| crystal | system | theory | remark | result |
|---|---|---|---|---|
| vapor-phase conversion of InF3 and Si2H6 into InHF2 and SiH3SiH2F by exchange of ligands | - | transition-state theory with Eckart tunneling on PW6B95-D3(BJ)//ωB97X-D3(BJ) | not checked against measurements; overstated, as the saddle lies below the reactants | log10 rate constant (cm3 molecule-1 s-1, 100 °C, high-P limit) -12.0; log10 rate constant (cm3 molecule-1 s-1, 200 °C, high-P limit) -12.4; log10 rate constant (cm3 molecule-1 s-1, 300 °C, high-P limit) -12.7; log10 rate constant (cm3 molecule-1 s-1, 400 °C, high-P limit) -12.8 |
| gas-phase reaction Ru(chd)(CO)2 + B(OH)(OSiH3)2 → RuH(OB(OSiH3)2)(chd)(CO)2 | second reactant: a molecular model of boron's hydroxyl; surface modeled: silica; chd: 1,3-cyclohexadiene | transition-state theory with Eckart tunneling on PBE0-D3(BJ)//ωB97X-D3(BJ) | not checked against measurements | log10 rate constant (cm3 molecule-1 s-1, 100 °C, high-P limit) -27.1; log10 rate constant (cm3 molecule-1 s-1, 200 °C, high-P limit) -24.9; log10 rate constant (cm3 molecule-1 s-1, 300 °C, high-P limit) -23.4; log10 rate constant (cm3 molecule-1 s-1, 400 °C, high-P limit) -22.3 |
| gas-phase reaction MoO2Br2 + Si(OH)(OSiH3)3 → MoO2(OH)Br + SiBr(OSiH3)3 | second reactant: a molecular model of a lone silanol; surface modeled: silica | transition-state theory with Eckart tunneling on PW6B95-D3(BJ)//ωB97X-D3(BJ) | not checked against measurements | log10 rate constant (cm3 molecule-1 s-1, 100 °C, high-P limit) -28.4; log10 rate constant (cm3 molecule-1 s-1, 200 °C, high-P limit) -26.0; log10 rate constant (cm3 molecule-1 s-1, 300 °C, high-P limit) -24.4; log10 rate constant (cm3 molecule-1 s-1, 400 °C, high-P limit) -23.3 |
| abstraction reaction AlF3 + CH3 → AlF2 + CH3F in the gas phase | - | transition-state theory with Eckart tunneling on PW6B95-D3(BJ)//ωB97X-D3(BJ) | - | log10 rate constant (cm3 molecule-1 s-1, 100 °C, high-P limit) -37.2; log10 rate constant (cm3 molecule-1 s-1, 200 °C, high-P limit) -31.9; log10 rate constant (cm3 molecule-1 s-1, 300 °C, high-P limit) -28.4; log10 rate constant (cm3 molecule-1 s-1, 400 °C, high-P limit) -26.0 |
| homogeneous gas reaction of MoO2Br2 with CO yielding MoOBr2 and CO2 by transfer of an oxygen atom | - | transition-state theory with Eckart tunneling on PBE0-D3(BJ)//ωB97X-D3(BJ) | the same calculation in ωB97M-V missed its lab check on rates; needs a change of spin, so may be far slower | log10(k_∞/cm³ molecule⁻¹ s⁻¹) at 100 °C on the singlet surface -27.7; log10(k_∞/cm³ molecule⁻¹ s⁻¹) at 200 °C on the singlet surface -24.7; log10(k_∞/cm³ molecule⁻¹ s⁻¹) at 300 °C on the singlet surface -22.8; log10(k_∞/cm³ molecule⁻¹ s⁻¹) at 400 °C on the singlet surface -21.4 |
| the gas-phase oxidative addition MoBr4 + NH3 → MoH(NH2)Br4 | - | transition-state theory with Eckart tunneling on r²SCAN-D4//ωB97X-D3(BJ) | the same calculation in ωB97M-V missed its lab check on rates; needs a change of spin, so may be far slower; may be far slower at low pressure | log10(k_∞/cm³ molecule⁻¹ s⁻¹) at 100 °C on the singlet surface -33.7; log10(k_∞/cm³ molecule⁻¹ s⁻¹) at 200 °C on the singlet surface -29.4; log10(k_∞/cm³ molecule⁻¹ s⁻¹) at 300 °C on the singlet surface -26.6; log10(k_∞/cm³ molecule⁻¹ s⁻¹) at 400 °C on the singlet surface -24.5 |
| homogeneous gas reaction in which MoCl4 oxidatively adds CH3OH to afford MoH(CH3O)Cl4 | - | transition-state theory with Eckart tunneling on PBE0-D3(BJ)//ωB97X-D3(BJ) | the same calculation in ωB97M-V missed its lab check on rates; needs a change of spin, so may be far slower; may be far slower at low pressure; a path in another spin may be far faster | log10(k_∞/cm³ molecule⁻¹ s⁻¹) at 100 °C on the singlet surface -41.7; log10(k_∞/cm³ molecule⁻¹ s⁻¹) at 200 °C on the singlet surface -36.0; log10(k_∞/cm³ molecule⁻¹ s⁻¹) at 300 °C on the singlet surface -32.2; log10(k_∞/cm³ molecule⁻¹ s⁻¹) at 400 °C on the singlet surface -29.4 |
| gas-phase reaction Hf(MeCp)2(CH3)2 + Si(NH2)4 → Hf(NHSi(NH2)3)(MeCp)2(CH3) + CH4 | second reactant: a molecular model of an amino group; surface modeled: silicon nitride | transition-state theory with Eckart tunneling on PW6B95-D3(BJ)//ωB97X-D3(BJ) | not checked against measurements | log10 rate constant (cm3 molecule-1 s-1, 100 °C, high-P limit) -24.1; log10 rate constant (cm3 molecule-1 s-1, 200 °C, high-P limit) -22.7; log10 rate constant (cm3 molecule-1 s-1, 300 °C, high-P limit) -21.7; log10 rate constant (cm3 molecule-1 s-1, 400 °C, high-P limit) -21.0 |
| protonolysis reaction MoO2I2(g) + HCOOH(g) → MoO2(HCOO)I(g) + HI(g) | - | transition-state theory with Eckart tunneling on PW6B95-D3(BJ)//ωB97X-D3(BJ) | the same calculation in ωB97M-V missed its lab check on rates | log10 rate constant (cm3 molecule-1 s-1, 100 °C, high-P limit) -22.3; log10 rate constant (cm3 molecule-1 s-1, 200 °C, high-P limit) -20.7; log10 rate constant (cm3 molecule-1 s-1, 300 °C, high-P limit) -19.6; log10 rate constant (cm3 molecule-1 s-1, 400 °C, high-P limit) -18.8 |
| gas-phase reaction Ru(C2H5)Cp(CO)2 + cyclo[OSiH2OSiH2] → Ru(OSiH2OSiH2CH2CH3)Cp(CO)2 | second reactant: a molecular model of a siloxane ring of two Si; surface modeled: silica | transition-state theory with Eckart tunneling on ωB97M-V//ωB97X-D3(BJ) | not checked against measurements; part of the path wasn't followed, so the barrier may be higher | log10 rate constant (cm3 molecule-1 s-1, 100 °C, high-P limit) -40.0; log10 rate constant (cm3 molecule-1 s-1, 200 °C, high-P limit) -34.7; log10 rate constant (cm3 molecule-1 s-1, 300 °C, high-P limit) -31.3; log10 rate constant (cm3 molecule-1 s-1, 400 °C, high-P limit) -28.9 |
| the gas-phase insertion TiCl4 + SiCl2 → Ti(SiCl3)Cl3 | - | transition-state theory with Eckart tunneling on PW6B95-D3(BJ)//ωB97X-D3(BJ) | the same calculation in ωB97M-V missed its lab check on rates; a lower saddle may exist; overstated, as the saddle lies below the reactants; may be far slower at low pressure | log10 rate constant (cm3 molecule-1 s-1, 100 °C, high-P limit) -12.6; log10 rate constant (cm3 molecule-1 s-1, 200 °C, high-P limit) -13.0; log10 rate constant (cm3 molecule-1 s-1, 300 °C, high-P limit) -13.2; log10 rate constant (cm3 molecule-1 s-1, 400 °C, high-P limit) -13.3 |
| vapor-phase conversion of Ti(CH3)Cl3 and BH3 into TiHCl3 and BH2CH3 by exchange of ligands | - | transition-state theory with Eckart tunneling on ωB97M-V//ωB97X-D3(BJ) | not checked against measurements; part of the path wasn't followed, so the barrier may be higher; overstated, as the saddle lies below the reactants; the pair may be trapped as a complex | log10 rate constant (cm3 molecule-1 s-1, 100 °C, high-P limit) -13.8; log10 rate constant (cm3 molecule-1 s-1, 200 °C, high-P limit) -13.5; log10 rate constant (cm3 molecule-1 s-1, 300 °C, high-P limit) -13.3; log10 rate constant (cm3 molecule-1 s-1, 400 °C, high-P limit) -13.1 |